DFT results

LDA run on ZrSnSe4 [P2/m], nanosheet, 2 monolayers finished: energy of cleavage = 0.27 J/m2
PBE run on NaLiAsPN4 [I-4] (remark: doubtful: it includes the strain energy of another functional's geometry) finished: enthalpy of formation = -0.33 eV per atom
HSE06@PBE run on Y3LuO6 [Cm] finished: calculated band gap E_g = 5.99 eV
rSCAN run on Ta3Nb3S4O4 [Pm] (remark: doubtful: it includes the strain energy of another functional's geometry) finished: Nb3S2O2–Ta3S2O2 mixing energy (Pm endmembers as reference) = 4.895 meV/atom